Simulation summary

α-cristobalite SiO2(101) surface with 4.9 single silanol groups per nm², N atom (in C6H16HfN2O; bonded to 2 C and Hf; N-C 1.44 to 1.45 Å, N-Hf 2.16 Å) of the adsorbed product of the step O-Hf(NEtMe)3* + O → O-HfO(NEtMe)2* + NEtMe (earlier: Hf(NEtMe)4 binds at O-H and loses NEtMe as HNEtMe), surface coverage 0.61 nm⁻² | r2SCAN ΔSCF on r2SCAN+rVV10 geometries (remark: its lab check passed, but had no case like this; the product may have lower forms; less sure, as electrons probably drifted into a level that the hole pulls down; about the mean of a spin-split line) | N 1s core-level binding energy (CLBE, from the surface's pre-adsorption vacuum level, aligned to one measured peak): 403.74 eV
a shorted capacitor of polar (Pca21) Hf0.5Zr0.5O2 (001) between O-ended IrO2(100) electrodes, 10 cation planes thick, ordered alloy, rutile IrO2 strained to fit the film, abrupt single-domain model, polarization counted from cubic fluorite, at the interface that the polarization points away from | r2SCAN+rVV10 (remark: not checked against measurements; the film became distorted at an interface; the film reconstructed here) | areal density of O(film)–Ir(electrode) contacts: 7.6 per nm² | shortest O(film)–Ir(electrode) distance: 1.86 Å | mean interfacial bond length between film O and electrode Ir: 1.95 Å | areal density of Zr(film)–O(electrode) contacts: 5.0 per nm² | shortest Zr(film)–O(electrode) distance: 2.14 Å | mean interfacial bond length between film Zr and electrode O: 2.37 Å
zircon-type ZrSiO4, defect pair of La incorporated on the Zr sublattice and N incorporated on the O sublattice, charge 0, spin 1, about Cs symmetry, nucleus: O with 1 Si at 1.63 Å and 2 Zr at 2.15 to 2.30 Å, 2.59 Å from the atom with the most spin, mean of 2 alike | HSE06 (remark: the ground state is unsure) | l = 1 component of the spin population in the atom's PAW sphere: 0.058 electrons
reconstructed bare monoclinic HfO2(001) with O then replaced by 2 Br at 2.8 per nm², recoil ejection of HfBr from the surface, HfBr given 15.04 eV along the outward surface normal as one unit, bound by 3 Hf-O and 1 Hf-Br bonds, Hf 2.47 Å beneath the top atom, 1.06 nm² cell, T = 0 K, one MD run, leaving fragment counted as the kicked atoms and any ligands that stayed on them, without those that detached | r2SCAN molecular dynamics (remark: may be off, as the trajectory didn't conserve energy well) | sum of the atomic-sphere magnetic moments of the departing fragment at 16.01 fs: 0.00 μ_B | sum of the atomic-sphere magnetic moments of the departing fragment at 32.74 fs: 0.00 μ_B | sum of the atomic-sphere magnetic moments of the departing fragment at 53.48 fs: 0.00 μ_B | sum of the atomic-sphere magnetic moments of the departing fragment at 76.13 fs: 0.00 μ_B | sum of the atomic-sphere magnetic moments of the departing fragment at 106.55 fs: 0.00 μ_B | sum of the atomic-sphere magnetic moments of the departing fragment at 145.48 fs: 0.00 μ_B
reaction AlH3(N(CH3)3)* → AlH2(N(CH3)3)* + H* on Mo(110) precovered with 2.3 (Cp) per nm², lateral cell area: 1.75 nm² | harmonic transition-state theory on rev-vdW-DF2 (remark: this method missed its lab check on clean surfaces' barriers; may be too fast, as any rise to the separated fragments isn't counted) | log10 of the reactive sticking coefficient at 300 °C, neglecting site blocking by the layer: 0.0
isolated slab with 6 metal-atom layers built from bulk ferroelectric Pca21 Hf0.5Zr0.5O2 in the (100) orientation, spontaneous polarization along c, Hf/Zr/Hf/Zr plane sequence, top and bottom surfaces each with 1 HF added per 26 Å² | r2SCAN+rVV10 (remark: not checked against measurements; the bare film is only metastable; sensitive to the arrangement of H) | change in ionization potential relative to the bare film (from the bulk VBM, averaged over both surfaces): 0.14 eV
pristine p(2×2)-reconstructed Si0.5Ge0.5(100) slab with tilted dimers after Cl adsorption at 1.6 per nm², removal of one surface atom as SiCl(g), A = 1.23 nm² per surface cell | r2SCAN+rVV10 (remark: not checked against measurements; an upper bound; one random arrangement of the alloy) | removal energy of the most easily removed site found, with surface species providing any ligands: 5.04 eV
amorphous indium-gallium oxide (2:1 In:Ga), In atom (bonded to 5 O at 2.03 to 2.28 Å), undefected host, quenched structure no. 4 | r²SCAN (remark: such values missed their lab check, which had only other elements; a learned potential made the glass) | C_Q(¹¹⁵In): -203 MHz | EFG asymmetry parameter η: 0.76
β-Ga2O3 (C2/m), Re incorporated on the Ga sublattice, charge +1, spin 3/2, on the Ga site with 6 O at a mean 2.00 Å, about Cs symmetry, nucleus: Ga with 6 O at 1.91 to 2.14 Å, 3.15 Å from the atom with the most spin, mean of 2 alike | r2SCAN on HSE06 geometries | ⁶⁹Ga nuclear quadrupole coupling eQV_zz/h: 11.5 MHz | local spin population from Voronoi analysis: 0.009 electrons
bare Ir(111), gain peak (mostly the symmetric C-H stretch of CH3 bonded to C) in the infrared difference spectrum (after less before, reacting groups only, field normal to the surface, 20 cm-1 line width) of the step ZnEt2 → ZnEt* + Et*, 1.0 nm² cell | r2SCAN+rVV10 (remark: not checked against measurements; noisy force constants; the product may have lower forms) | infrared intensity per cell of a single line as high as the gain peak: 2.8 km/mol
hydroxylated α-Al2O3(0001) with 15.3 bridging OH per nm², reaction O-H* + SnCl4 → O-SnCl3* + HCl (first ligand exchange), lateral cell size 1.37 nm² | r2SCAN+rVV10 (remark: not checked against measurements) | adsorption energy prior to reaction (negative values indicate binding): -1.42 eV | E_rxn (non-interacting reactants to non-interacting products): -0.61 eV | reaction energy at the best site found, after byproduct desorption and relative to the separated reactants: -1.09 eV | reaction energy ΔE from non-interacting reactants to adsorbed products, desorption not included: -1.06 eV | energy cost of releasing the product molecule from the surface into the gas phase: 0.45 eV
gaseous BMeEt, name: ethyl(methyl)boron | G0W0@ωB97X-D3(BJ)//ωB97X-D3(BJ) (remark: not checked against measurements) | ionisation energy of occupied level 13, counted from the highest, degenerate levels grouped: 22.9 eV | ionisation energy of occupied level 14, counted from the highest, degenerate levels grouped: 24.3 eV
bare Ta(110), surface Ta atom (bonded to 10 Ta, and to C of the adsorbate; level with the adsorbate-free surface's top heavy atom; one of 3 alike) beside intact adsorbed aniline, coverage 0.81 per nm² | r2SCAN on r2SCAN+rVV10 geometries | Q_Bader of Ta (ground state): 0.04 e | final-state Bader charge of Ta, including the core-hole charge: -0.66 e
LuSi (Cmcm), random distribution of Lu on the Si sublattice, defect-to-lattice-site ratio 6.2:100, corresponding to 12% of the silicon positions | PBEsol (remark: many defects may have changed form on relaxing; a cell changed shape, which a film might not allow) | minimum interatomic distance r_min for Si-Si pairs: 2.39 Å | d_min(Si–Lu): 2.64 Å | minimum interatomic distance r_min for Lu-Lu pairs: 2.82 Å
layered hexagonal AlN alloyed with B and Lu (16.7% and 16.7% of the cation sublattice, respectively), flat layers imposed, relaxed lattice parameters and positions (zero stress), one Al32B8Lu8N48 SQS, no configurational averaging | HSE06 on r2SCAN+rVV10 geometries (remark: not checked against measurements) | VBO vs. wurtzite phase, anion-site alignment: 0.16 eV | conduction-band offset relative to the wurtzite phase, aligned at the anions: -0.35 eV
bare (0001)-oriented Ru, band of the C-C stretch of CH bonded to two C and two Ru (mixed with the Ru-C stretch of C bonded to two C and four Ru; bend of CH bonded to two C and two Ru; the lower in wavenumber of 2 such; one mode per cell) at the reacting site after the step RuCp2 → C10H9Ru* + H* (RuCp2 dissociates at a C-H bond of a ring), A_cell = 1.0 nm² | rev-vdW-DF2 (remark: not checked against measurements; the product may have lower forms) | IR intensity per cell from the dynamic dipole normal to the surface: 0.4 km/mol
the reaction Al(acac)I* → Al(acac)* + I* on Al/Cu-terminated θ-CuAl2(101), acac: acetylacetonate | optB88-vdW//rev-vdW-DF2 (remark: the same calculation in rev-vdW-DF2 missed its lab check) | energy barrier for the surface reaction from the adsorbed initial state: 0.54 eV
a-SiOₓ (x = 1.5, Si44O66 model), one NH3 molecule, guest at the saddle point, in the migration bottleneck of one glass model, centred 2.77 Å from the nearest atom before gas insertion, tightest contact H to O 2.32 Å | r2SCAN+rVV10 (remark: the glass is a bond-switching model; for the intact gas, which may also react with the glass; the gas only turns or shifts at the saddle; one of the path's saddles is unconfirmed, so the barrier may be too low) | 7th highest harmonic vibrational wavenumber of the guest in the rigid glass: 440 cm^-1 | 8th highest harmonic vibrational wavenumber of the guest in the rigid glass: 220 cm^-1 | 9th highest harmonic vibrational wavenumber of the guest in the rigid glass: 190 cm^-1 | 10th highest harmonic vibrational wavenumber of the guest in the rigid glass: 150 cm^-1 | 11th highest harmonic vibrational wavenumber of the guest in the rigid glass: 90 cm^-1
bulk Cu2O (Pn-3m), etch reaction 1/2 Cu2O(s) + HCl(g) + pyridine(g) → CuCl(py)(g) + 0.5 H2O(g) (py = pyridine) | r2SCAN+rVV10 | ΔE_rxn per atom removed (overall reaction): -0.33 eV
clean Ge(001)-2×1, reaction SiH4(g) → SiH3* + H* (dissociative adsorption; SiH3 goes to the Ge atom and H to the B atom) at the two atoms of one dimer (bare Ge and bare B), 2.56 nm² cell | r2SCAN+rVV10 (remark: the saddle covers only a later part of the step) | d(Si–Ge) at the TS (bond formed): 2.62 Å | d(H–B) at the TS (bond formed): 1.23 Å | TS bond length of the Si–H bond that is cleaved: 1.93 Å | lower bound on the imaginary frequency of the transition state: 95 cm^-1
diamond-cubic Ge (Fd-3m), Hg at a substitutional site, at the measured lattice, charge -1, spin 1/2, about Cs symmetry, nucleus: Ge with 4 Ge at 2.43 to 2.46 Å, 6.26 Å from the atom with the most spin | HSE06 (remark: probably depends on the cell's size; sensitive to the k-mesh; the isotropic part lacks core polarization) | germanium-73 hyperfine tensor eigenvalue closest to zero: -1.83 MHz | ⁷³Ge principal hyperfine coupling constant of intermediate magnitude: -1.85 MHz | principal component of A(⁷³Ge) with the largest absolute value: -5.08 MHz
rhombohedral YOF, Li incorporated on the Y sublattice | r2SCAN with HSE06 band edges | zero-phonon line for electron capture in charge state 0: 4.58 eV
pristine TiN(100) surface, reaction Ta(NMe2)5 → Ta(NMe2)4* + NMe2* (dissociative adsorption), lateral cell area of 1.16 nm² | RPBE//r2SCAN+rVV10 (remark: not checked against measurements) | adsorption energy prior to reaction, negative for binding: 2.33 eV | reaction energy relative to the separated reactants, product at the best site found: 1.38 eV
wurtzite ZnO with substitutional Na on 8.33% of cations, charge-compensated by O vacancies on 4.17% of the O sublattice, stress-free, single Zn44Na4O46 special quasirandom structure, lowest-barrier path found without constraints for polarization reversal in 48 formula units | LDA (remark: not checked against measurements) | polarisation switching barrier: 50.4 meV per formula unit